Calculated properties

Within transition-state theory on HSE06-D3(BJ)//r²SCAN+rVV10 (no better than guessing on published processes), the initial uptake of MoOCl4 with no inhibitor on Ge(100)-(2×1):H with one H per dimer atom versus amorphous SiO2 with 4.1 OH nm⁻² (precursor gas at 10 Pa) (remark: r2SCAN+rVV10 missed its lab check on sticking probabilities; first steps on ideal surfaces, not a film's selectivity; one patch of a glass that a learned potential made; the slab has a lower form; this approach missed its lab check on selectivity; uptake on H-terminated Ge may be too low) is found to have a log10 uptake rate ratio (H-terminated Ge/SiO2) at 400 °C of -0.4 and a log10 uptake rate ratio (H-terminated Ge/SiO2) at 550 °C of -0.1.